Calculations on the reaction O-H* + O-Ru(C5H5)* → (O)2Ru* + CpH (later ligand exchange; following O-H* + RuCp2 → O-Ru(C5H5)* + CpH; the grafted Ru is bonded to one O and one OH of the surface) on a-SiO2 surface, OH coverage 4.1 nm⁻² (1.45 nm² surface cell) with r2SCAN+rVV10 (remark: may be largely strain; one patch of a glass that a learned potential made) yield a zero-point vibrational contribution to the energy of reaction to the separated products of -0.09 eV.
With LAK on r2SCAN geometries, we obtain for an O atom (bonded to 1 In, 1 Ga and 1 Zn at 1.81 to 2.16 Å) in underdense amorphous InGaZnO4 of density 4.75 g/cm³ (defect-free quenched configuration #5) (remark: such values missed their lab check; a learned potential made the glass; the sign means little, as η is near 1) a ¹⁷O quadrupolar coupling constant C_Q of -3.44 MHz.